Calculated properties

Formula; System; Functional; Remark; Result
gas-phase protolysis Cu(iPr-amd) + H2O2 → Cu(OOH) + HiPr-amd; HiPr-amd: N,N'-diisopropylacetamidine, iPr-amd: N,N'-diisopropylacetamidinate; ωB97M-V//ωB97X-D3(BJ); this method missed its lab check on transition metals' reaction enthalpies; "ΔrH(298 K) 44.7 kJ/mol; Gibbs free energy change for the reaction at 100 °C and 1 bar 33.9 kJ/mol; Gibbs free energy change for the reaction at 200 °C and 1 bar 30.6 kJ/mol; Gibbs free energy change for the reaction at 300 °C and 1 bar 27.3 kJ/mol; Gibbs free energy change for the reaction at 400 °C and 1 bar 23.9 kJ/mol"
gas-phase protolysis WH(NH2)Cp2 + NH3 → W(NH2)2Cp2 + H2; -; PBE0-D3(BJ)//ωB97X-D3(BJ); the same calculation in ωB97M-V missed its lab check on transition metals' reaction enthalpies; ΔrH(298 K) 49.9 kJ/mol
gas-phase silylation Ni(tmeda)Cl2 + SiH2Cl2 → Ni(SiHCl2)(tmeda)Cl + HCl; tmeda: tetramethylethylenediamine; ωB97M-V//ωB97X-D3(BJ); not checked against measurements; "ΔrH(298 K) 100.1 kJ/mol; Gibbs free energy change for the reaction at 100 °C and 1 bar 118.9 kJ/mol; Gibbs free energy change for the reaction at 200 °C and 1 bar 124.2 kJ/mol; Gibbs free energy change for the reaction at 300 °C and 1 bar 129.4 kJ/mol; Gibbs free energy change for the reaction at 400 °C and 1 bar 134.6 kJ/mol"
the gas-phase oxidative addition RhH(CO)3 + CH3OH → RhH2(CH3O)(CO)3; -; ωB97M-V//ωB97X-D3(BJ); this method missed its lab check on transition metals' reaction enthalpies; "ΔrH(298 K) 71.7 kJ/mol; Gibbs free energy change for the reaction at 100 °C and 1 bar 135.0 kJ/mol; Gibbs free energy change for the reaction at 200 °C and 1 bar 152.4 kJ/mol; Gibbs free energy change for the reaction at 300 °C and 1 bar 169.8 kJ/mol; Gibbs free energy change for the reaction at 400 °C and 1 bar 187.0 kJ/mol"
the gas-phase reaction Hf(CH3O)(MeCp)2(CH3) + SiH3OSiOSiH3 → Hf(Si(CH3)(OSiH3)2)(CH3O)(MeCp)2; "second reactant: a molecular model of a twofold Si, which is a silylene; surface modeled: silica"; PW6B95-D3(BJ)//ωB97X-D3(BJ); not checked against measurements; ΔrH(298 K) -185.4 kJ/mol
vapor-phase ligand metathesis of TiF₄ with SiCl(CH₃)₃ giving TiClF₃ and SiF(CH₃)₃; -; CCSD(T)//ωB97X-D3(BJ); not checked against measurements; ΔrH(298 K) -18.1 kJ/mol
abstraction reaction Al(CH₃)₃ + O → Al(CH₂)(CH₃)₂ + OH in the gas phase; -; CCSD(T)//ωB97X-D3(BJ); -; ΔrH(298 K) -17.0 kJ/mol
gas-phase ligand exchange between TaI₅ and Al(N(CH₃)₂)3 to form Ta(N(CH₃)₂)I4 and Al(N(CH₃)₂)2I; -; ωB97M-V//ωB97X-D3(BJ); not checked against measurements; "ΔrH(298 K) -90.0 kJ/mol; Gibbs free energy change for the reaction at 100 °C and 1 bar -101.6 kJ/mol; Gibbs free energy change for the reaction at 200 °C and 1 bar -104.6 kJ/mol; Gibbs free energy change for the reaction at 300 °C and 1 bar -107.6 kJ/mol; Gibbs free energy change for the reaction at 400 °C and 1 bar -110.6 kJ/mol"
the gas-phase ligand exchange WBr5 + AlH(CH3)2 → WHBr4 + Al(CH3)2Br; -; r2SCAN-D4//ωB97X-D3(BJ); "not checked against measurements; strong spin-orbit coupling is left out"; ΔrH(298 K) -93.4 kJ/mol
the gas-phase reaction Ru(C2H5)Cp(CO)2 + SiF(OH)(OSiH3)2 → Ru(OSiF(OSiH3)2)Cp(CO)2 + C2H6; "second reactant: a molecular model of a silanol beside a fluoride; surface modeled: silica"; PBE0-D3(BJ)//ωB97X-D3(BJ); not checked against measurements; ΔrH(298 K) -22.8 kJ/mol
the gas-phase protolysis SiCl(CH3)3 + PH3 → CH3SiCl(CH3)PH2 + CH4; -; PW6B95-D3(BJ)//ωB97X-D3(BJ); -; ΔrH(298 K) -19.1 kJ/mol
the gas-phase insertion SiH(CH3)3 + SiHCl → CH3SiH(CH3)SiHClCH3; -; ωB97M-V//ωB97X-D3(BJ); -; "ΔrH(298 K) -180.4 kJ/mol; Gibbs free energy change for the reaction at 100 °C and 1 bar -122.6 kJ/mol; Gibbs free energy change for the reaction at 200 °C and 1 bar -106.3 kJ/mol; Gibbs free energy change for the reaction at 300 °C and 1 bar -90.1 kJ/mol; Gibbs free energy change for the reaction at 400 °C and 1 bar -74.0 kJ/mol"
the gas-phase protolysis MoH2(EtCp)2 + HCOOH → MoH2(EtCp)(HCOO) + EtCpH; EtCpH: 1-ethylcyclopentadiene; PW6B95-D3(BJ)//ωB97X-D3(BJ); the same calculation in ωB97M-V missed its lab check on transition metals' reaction enthalpies; ΔrH(298 K) 154.6 kJ/mol
gas-phase silylation reaction Ti(CH₃)Cl₃ + SiHCl₃ → Ti(SiCl₃)Cl₃ + CH₄; -; PW6B95-D3(BJ)//ωB97X-D3(BJ); not checked against measurements; ΔrH(298 K) -10.5 kJ/mol
vapor-phase ligand metathesis of In(CH₃)F₂ with Al(CH₃)₃ giving In(CH₃)₂F and Al(CH₃)₂F; -; PW6B95-D3(BJ)//ωB97X-D3(BJ); not checked against measurements; ΔrH(298 K) -119.8 kJ/mol
gas-phase addition Mo((CH3)3CN)2(N(CH3)2)2 + SiH4 → MoH(SiH3NC(CH3)3)((CH3)3CN)(N(CH3)2)2; -; PW6B95-D3(BJ)//ωB97X-D3(BJ); not checked against measurements; ΔrH(298 K) -7.3 kJ/mol
vapor-phase ligand metathesis of MoH₃Cl₂ with SiH₄ giving MoH₄Cl and SiH₃Cl; -; PW6B95-D3(BJ)//ωB97X-D3(BJ); not checked against measurements; ΔrH(298 K) 71.7 kJ/mol
the gas-phase oxidative addition CoCl2 + H2O → CoH(OH)Cl2; -; PBE0-D3(BJ)//ωB97X-D3(BJ); "the same calculation in ωB97M-V missed its lab check on transition metals' reaction enthalpies; a species has a lower, rearranged form"; ΔrH(298 K) 238.4 kJ/mol
the gas-phase protolysis NbH2F3 + H2 → NbH3F2 + HF; -; ωB97M-V//ωB97X-D3(BJ); this method missed its lab check on transition metals' reaction enthalpies; "ΔrH(298 K) 111.4 kJ/mol; Gibbs free energy change for the reaction at 100 °C and 1 bar 103.0 kJ/mol; Gibbs free energy change for the reaction at 200 °C and 1 bar 100.9 kJ/mol; Gibbs free energy change for the reaction at 300 °C and 1 bar 98.9 kJ/mol; Gibbs free energy change for the reaction at 400 °C and 1 bar 97.0 kJ/mol"
protonolysis reaction ZrF₄(g) + H₂O₂(g) → Zr(OOH)F₃(g) + HF(g); -; PW6B95-D3(BJ)//ωB97X-D3(BJ); the same calculation in ωB97M-V missed its lab check on transition metals' reaction enthalpies; ΔrH(298 K) 28.1 kJ/mol
gas-phase oxidative-addition pathway from Pt(CH₃)₂ + H₂S to PtH(CH₃)₂(SH); -; r2SCAN-D4//ωB97X-D3(BJ); "the same calculation in ωB97M-V missed its lab check on transition metals' reaction enthalpies; a species has a lower, rearranged form; the path may end in a higher isomer of the product"; ΔrH(298 K) -81.0 kJ/mol
the gas-phase abstraction Hf(N(CH3)2)4 + CH3 → Hf(CH3NCH2)(N(CH3)2)3 + CH4; -; r2SCAN-D4//ωB97X-D3(BJ); the same calculation in ωB97M-V missed its lab check on transition metals' reaction enthalpies; ΔrH(298 K) -65.2 kJ/mol
protolytic ligand exchange Al(CH₃CH(CH₃)O)(CH₃)₂ + PH₃ → Al(CH₃)₂(PH₂) + CH₃CH(CH₃)OH in the gas phase; -; CCSD(T)//ωB97X-D3(BJ); -; ΔrH(298 K) 98.0 kJ/mol
gas-phase abstraction Mo(PhMe)2 + CH3 → Mo(cyclo[C(CH2)CHCHCHCHCH])(PhMe) + CH4; -; r2SCAN-D4//ωB97X-D3(BJ); the same calculation in ωB97M-V missed its lab check on transition metals' reaction enthalpies; ΔrH(298 K) -70.8 kJ/mol
gas-phase oxidative-addition pathway from IrCl(CO)₂ + CH₃OH to IrH(CH₃O)Cl(CO)₂; -; PW6B95-D3(BJ)//ωB97X-D3(BJ); the same calculation in ωB97M-V missed its lab check on transition metals' reaction enthalpies; ΔrH(298 K) -27.3 kJ/mol
gas-phase conversion of the N,N'-dimethylacetamidinate complex Rh(Me-amd)(CO)₂ to RhH(Me-amd)I(CO)₂ by oxidative addition of HI; Me-amd: N,N'-dimethylacetamidinate; PBE0-D3(BJ)//ωB97X-D3(BJ); "the same calculation in ωB97M-V missed its lab check on transition metals' reaction enthalpies; the path may end in a higher isomer of the product"; ΔrH(298 K) -60.6 kJ/mol
gas-phase Rh(Me-amd)(CO)₂ + CH₃SH → Rh(CH₃S)(CO)₂ + HMe-amd; HMe-amd: N,N'-dimethylacetamidine, Me-amd: N,N'-dimethylacetamidinate; PBE0-D3(BJ)//ωB97X-D3(BJ); the same calculation in ωB97M-V missed its lab check on transition metals' reaction enthalpies; ΔrH(298 K) 46.6 kJ/mol
gas-phase abstraction Ru(butadiene)(ethylbenzene) + F -> Ru(cyclo[C(CHCH₃)CHCHCHCHCH])(CH₂CHCHCH₂) + HF; PhEt: ethylbenzene; r2SCAN-D4//ωB97X-D3(BJ); the same calculation in ωB97M-V missed its lab check on transition metals' reaction enthalpies; ΔrH(298 K) -205.9 kJ/mol
protonolysis reaction SiHCl₃(g) + (CH₃)₃CNH₂(g) → SiHCl₂NHC(CH₃)₃(g) + HCl(g); -; r2SCAN-D4//ωB97X-D3(BJ); -; ΔrH(298 K) 19.0 kJ/mol
the gas-phase protolysis Sn(CH3O)Cl3 + CH3OH → Sn(CH3O)2Cl2 + HCl; -; CCSD(T)//ωB97X-D3(BJ); -; ΔrH(298 K) 48.3 kJ/mol
insertion channel of the gas-phase GeH₂ + AlH(CH₃)₂ reaction leading to Al(GeH₃)(CH₃)₂; -; CCSD(T)//ωB97X-D3(BJ); -; ΔrH(298 K) -191.3 kJ/mol
the gas-phase abstraction Ru(CH2CHCH2)2(cod) + CH3 → Ru(cyclo[CH2CH2CHCHCH2CHCHCH])(CH2CHCH2)2 + CH4; cod: 1,5-cyclooctadiene; ωB97M-V//ωB97X-D3(BJ); this method missed its lab check on transition metals' reaction enthalpies; "ΔrH(298 K) -30.8 kJ/mol; Gibbs free energy change for the reaction at 100 °C and 1 bar -37.3 kJ/mol; Gibbs free energy change for the reaction at 200 °C and 1 bar -38.7 kJ/mol; Gibbs free energy change for the reaction at 300 °C and 1 bar -40.1 kJ/mol; Gibbs free energy change for the reaction at 400 °C and 1 bar -41.5 kJ/mol"